Hf$_{26.1}$Lu$_{14.7}$O$_{29.6}$N$_{29.6}$ glass was studied in r2SCAN+rVV10 (remark: a learned potential made the glass), where its Cahill minimum lattice thermal conductivity at 300 K equals 0.83 W m⁻¹ K⁻¹, its Cahill–Pohl κ$_{min}$ in the high-temperature limit equals 0.90 W m⁻¹ K⁻¹, its longitudinal acoustic (LA) sound velocity v$_{LA}$ equals 4.48 km/s and its transverse speed of sound equals 2.38 km/s. Within r2SCAN+rVV10, germanium-silicon-tellurium glass (17 at.% Ge, 41 at.% Si and 42 at.% Te) (remark: a learned potential made the glass; its conductivities tend to be high) is found to have a Cahill minimum lattice thermal conductivity at 300 K of 0.40 W m⁻¹ K⁻¹, a Cahill–Pohl κ$_{min}$ in the high-temperature limit of 0.41 W m⁻¹ K⁻¹, a longitudinal acoustic (LA) sound velocity v$_{LA}$ of 3.25 km/s and a transverse speed of sound of 1.86 km/s. Within r2SCAN+rVV10, Si$_{12.6}$Al$_{12.2}$Ti$_{7.7}$P$_{2.4}$O$_{65}$ glass (remark: a learned potential made the glass) is found to have a Cahill minimum lattice thermal conductivity at 300 K of 1.1 W m⁻¹ K⁻¹, a Cahill–Pohl κ$_{min}$ in the high-temperature limit of 1.3 W m⁻¹ K⁻¹, a longitudinal acoustic (LA) sound velocity v$_{LA}$ of 5.90 km/s and a transverse speed of sound of 3.48 km/s. Si$_{25.9}$Al$_{8.4}$Zr$_{5.6}$O$_{29.5}$N$_{30.7}$ glass was studied in r2SCAN+rVV10 (remark: a learned potential made the glass), where its Cahill minimum lattice thermal conductivity at 300 K equals 1.4 W m⁻¹ K⁻¹, its Cahill–Pohl κ$_{min}$ in the high-temperature limit equals 1.8 W m⁻¹ K⁻¹, its longitudinal acoustic (LA) sound velocity v$_{LA}$ equals 8.03 km/s and its transverse speed of sound equals 4.48 km/s. Within r2SCAN+rVV10, Hf$_{20.1}$Sc$_{15.8}$O$_{64}$ glass (remark: a learned potential made the glass) is found to have a Cahill minimum lattice thermal conductivity at 300 K of 1.0 W m⁻¹ K⁻¹, a Cahill–Pohl κ$_{min}$ in the high-temperature limit of 1.2 W m⁻¹ K⁻¹, a longitudinal acoustic (LA) sound velocity v$_{LA}$ of 5.39 km/s and a transverse speed of sound of 2.80 km/s. Within r2SCAN+rVV10, germanium-selenium glass (35 at.% Ge and 65 at.% Se) (remark: a learned potential made the glass; its conductivities tend to be high) is found to have a Cahill minimum lattice thermal conductivity at 300 K of 0.26 W m⁻¹ K⁻¹, a Cahill–Pohl κ$_{min}$ in the high-temperature limit of 0.27 W m⁻¹ K⁻¹, a longitudinal acoustic (LA) sound velocity v$_{LA}$ of 2.20 km/s and a transverse speed of sound of 1.22 km/s. Al$_{17.4}$Si$_{13}$Ti$_{4.1}$Ba$_{2.6}$O$_{62.9}$ glass was studied in r2SCAN+rVV10 (remark: a learned potential made the glass), where its Cahill minimum lattice thermal conductivity at 300 K equals 1.1 W m⁻¹ K⁻¹, its Cahill–Pohl κ$_{min}$ in the high-temperature limit equals 1.3 W m⁻¹ K⁻¹, its longitudinal acoustic (LA) sound velocity v$_{LA}$ equals 6.03 km/s and its transverse speed of sound equals 3.43 km/s. Sn$_{19.8}$Ge$_{9.6}$In$_{4.8}$O$_{65.9}$ glass was studied in r2SCAN+rVV10 (remark: a learned potential made the glass), where its Cahill minimum lattice thermal conductivity at 300 K equals 0.92 W m⁻¹ K⁻¹, its Cahill–Pohl κ$_{min}$ in the high-temperature limit equals 1.0 W m⁻¹ K⁻¹, its longitudinal acoustic (LA) sound velocity v$_{LA}$ equals 4.89 km/s and its transverse speed of sound equals 2.61 km/s. Within r2SCAN+rVV10, amorphous Ge17S50Te33 (remark: a learned potential made the glass; its conductivities tend to be high) is found to have a Cahill minimum lattice thermal conductivity at 300 K of 0.28 W m⁻¹ K⁻¹, a Cahill–Pohl κ$_{min}$ in the high-temperature limit of 0.28 W m⁻¹ K⁻¹, a longitudinal acoustic (LA) sound velocity v$_{LA}$ of 2.35 km/s and a transverse speed of sound of 1.29 km/s. Within r2SCAN+rVV10, In$_{22}$Ga$_{18}$O$_{60}$ glass (remark: a learned potential made the glass) is found to have a Cahill minimum lattice thermal conductivity at 300 K of 0.97 W m⁻¹ K⁻¹, a Cahill–Pohl κ$_{min}$ in the high-temperature limit of 1.1 W m⁻¹ K⁻¹, a longitudinal acoustic (LA) sound velocity v$_{LA}$ of 5.22 km/s and a transverse speed of sound of 2.65 km/s. amorphous Si64N36 at 2.550 g/cm³ was studied in r2SCAN+rVV10 (remark: a learned potential made the glass), where its Cahill minimum lattice thermal conductivity at 300 K equals 1.3 W m⁻¹ K⁻¹, its Cahill–Pohl κ$_{min}$ in the high-temperature limit equals 1.7 W m⁻¹ K⁻¹, its longitudinal acoustic (LA) sound velocity v$_{LA}$ equals 8.60 km/s and its transverse speed of sound equals 5.06 km/s. germanium-antimony-tellurium-selenium glass (40 at.% Ge, 26 at.% Sb, 14 at.% Te and 20 at.% Se) was studied in r2SCAN+rVV10 (remark: a learned potential made the glass; its conductivities tend to be high), where its Cahill minimum lattice thermal conductivity at 300 K equals 0.34 W m⁻¹ K⁻¹, its Cahill–Pohl κ$_{min}$ in the high-temperature limit equals 0.35 W m⁻¹ K⁻¹, its longitudinal acoustic (LA) sound velocity v$_{LA}$ equals 2.78 km/s and its transverse speed of sound equals 1.55 km/s. Within r2SCAN+rVV10, Ti$_{29.3}$Si$_{4}$O$_{66.7}$ glass (remark: a learned potential made the glass) is found to have a Cahill minimum lattice thermal conductivity at 300 K of 1.2 W m⁻¹ K⁻¹, a Cahill–Pohl κ$_{min}$ in the high-temperature limit of 1.4 W m⁻¹ K⁻¹, a longitudinal acoustic (LA) sound velocity v$_{LA}$ of 6.22 km/s and a transverse speed of sound of 3.43 km/s. SiSe glass was studied in r2SCAN+rVV10 (remark: a learned potential made the glass; its conductivities tend to be high), where its Cahill minimum lattice thermal conductivity at 300 K equals 0.44 W m⁻¹ K⁻¹, its Cahill–Pohl κ$_{min}$ in the high-temperature limit equals 0.46 W m⁻¹ K⁻¹, its longitudinal acoustic (LA) sound velocity v$_{LA}$ equals 3.47 km/s and its transverse speed of sound equals 2.01 km/s. amorphous Si41Na32Al27 oxide was studied in r2SCAN+rVV10 (remark: a learned potential made the glass), where its Cahill minimum lattice thermal conductivity at 300 K equals 0.95 W m⁻¹ K⁻¹, its Cahill–Pohl κ$_{min}$ in the high-temperature limit equals 1.1 W m⁻¹ K⁻¹, its longitudinal acoustic (LA) sound velocity v$_{LA}$ equals 5.10 km/s and its transverse speed of sound equals 2.99 km/s. amorphous Si46C25N19H10 at 2.580 g/cm³ was studied in r2SCAN+rVV10 (remark: a learned potential made the glass), where its Cahill minimum lattice thermal conductivity at 300 K equals 1.5 W m⁻¹ K⁻¹, its Cahill–Pohl κ$_{min}$ in the high-temperature limit equals 2.2 W m⁻¹ K⁻¹, its longitudinal acoustic (LA) sound velocity v$_{LA}$ equals 9.12 km/s and its transverse speed of sound equals 5.76 km/s.